Computed values

Task: estimate the r2SCAN+rVV10 shifted to the HSE06 gap result for Rb4GaCl5 (I4).
Answer: refractive index at 589 nm (across c) 1.70 and refractive index at 589 nm (along c) 1.71

Q: What does r2SCAN give for PdAu (Pmma)?
A: The electrons per atom (filled shells, Pd 4d) is 9.4, the band centre from the Fermi level (filled shells, Pd 4d) is -1.96 eV, the electrons per atom (filled shells, Au 5d) is 9.7 and the band centre from the Fermi level (filled shells, Au 5d) is -3.87 eV.

Q: What does r2SCAN+rVV10 give for Cs2SeS (P21/c)?
A: The hole mass (at 17° from a) is 2.6 m_e, the hole mass (at 17° from the normal to the ab plane) is 5.7 m_e and the hole mass (along b) is 9.9 m_e.

Task: estimate the r2SCAN shifted to the HSE06 gap result for Li3Mg5GeSb3 (R3m).
Answer: refractive index at long wavelengths 3.08, electronic permittivity 9.49, refractive index at 589 nm 3.79, birefringence at long wavelengths 0.061, birefringence at 589 nm 0.242 and onset of direct absorption at 1 per μm 1.74 eV

Q: What does r2SCAN give for CrRh4CuAl2 (P4/mmm)?
A: The energy of formation is -0.65 eV per atom.

Q: What does r2SCAN give for CaNi2Si3 (Cmcm)?
A: The interband ε2 (0.5 eV) is 45, the interband ε2 (0.75 eV) is 47, the interband ε2 (1 eV) is 39, the interband ε2 (1.25 eV) is 34, the interband ε2 (1.5 eV) is 29 and the interband ε2 (2 eV) is 23.

Q: What does r2SCAN+U+rVV10 shifted to the HSE06 gap give for Co(OH)Cl (P63mc)?
A: The onset of direct absorption at 1 per μm is 4.78 eV, the calculated onset above band gap is 0.22 eV, the onset of direct absorption at 10 per μm is 4.96 eV, the direct absorption at 589 nm is 0.00 per μm and the efficiency of an ideal solar cell 0.5 μm thick by direct absorption is 0.0 %.

Task: estimate the r2SCAN result for Mn2AlC (P63/mmc).
Answer: plasma frequency 2.75 eV, rms Fermi velocity 3.16 ×10⁵ m/s, resistivity times mean free path 22.5 ×10⁻¹⁶ Ω m², lowest plasma frequency 2.10 eV, highest plasma frequency 3.03 eV and resistivity times mean free path along best axis 20.5 ×10⁻¹⁶ Ω m²

Task: estimate the r2SCAN+rVV10 result for CdSnCl4 (P2/m).
Answer: mean Bader charge (Cd) 1.22 e, mean Bader charge (Sn) 1.33 e and mean Bader charge (Cl) -0.64 e

Task: estimate the r2SCAN+U+rVV10 result for CrF3 (R-3).
Answer: hole mass (in the ab plane) 16 m_e

Task: estimate the r2SCAN+rVV10 result for Rb3Sc3PaTe8 (R-3m).
Answer: mean Bader basin volume (Rb) 30.0 Å³, mean Bader basin volume (Sc) 12.0 Å³, mean Bader basin volume (Pa) 23.2 Å³ and mean Bader basin volume (Te) 47.8 Å³

Task: estimate the r2SCAN result for Ca2Ag3ZnSn4 (P-4m2).
Answer: permittivity at 633 nm (ε1) 1.8 and permittivity at 633 nm (ε2) 17

Q: What does r2SCAN give for LaPd4Al6 (P-6m2)?
A: The permittivity at 633 nm (ε1) is -7.3 and the permittivity at 633 nm (ε2) is 16.

Task: estimate the r2SCAN result for Y2Ru3Rh (R-3m).
Answer: permittivity at 633 nm (ε1) -17 and permittivity at 633 nm (ε2) 36

Task: estimate the r2SCAN+rVV10 result for AuSbSe3 (C2/m).
Answer: bulk over shear modulus 2.03, longitudinal sound speed 2.55 km/s, transverse sound speed 1.39 km/s, mean sound speed 1.55 km/s, Debye temperature 154 K and minimum lattice thermal conductivity 0.33 W/(m K)

Task: estimate the r2SCAN result for V4Ni5Rh4 (I4/m).
Answer: resistivity times mean free path along worst axis 20.1 ×10⁻¹⁶ Ω m²

Task: estimate the r2SCAN result for HfGaSn (Cmcm).
Answer: states at Fermi level with spin-orbit coupling 0.45 per eV per atom

Task: estimate the r2SCAN+rVV10 result for CuNpCl5 (C2/c).
Answer: hole mass (at 19° from a) 5.1 m_e, hole mass (along b) 7.2 m_e and hole mass (at 19° from the normal to the ab plane) 14 m_e

Task: estimate the r2SCAN result for Sc2NiAl8 (P4/mmm).
Answer: elastic constant (C11) 218 GPa, elastic constant (C12) 33.6 GPa, elastic constant (C13) 49.5 GPa, elastic constant (C33) 209 GPa, elastic constant (C44) 74.3 GPa and elastic constant (C66) 72.0 GPa

Q: What does r2SCAN+U give for LaNiO3 (I4/mcm)?
A: The nearest neighbours (Ni–O) is 1.94 Å and the nearest neighbours (La–O) is 2.50 Å.

Q: What does r2SCAN give for YHfAg6 (Pmm2)?
A: The width of hyperbolic range is 0.00 eV and the mean interband ε2 from 800 to 2500 nm is 34.

Task: estimate the r2SCAN result for FeNp2N3 (Immm).
Answer: states at the Fermi level 0.60 per eV per atom

Task: estimate the r2SCAN+U+rVV10 result for TlAgMnCl5 (P-1).
Answer: calculated band gap 0.08 eV

Task: estimate the r2SCAN result for Yb3Ir3Ga8 (Immm).
Answer: states at the Fermi level 0.89 per eV per atom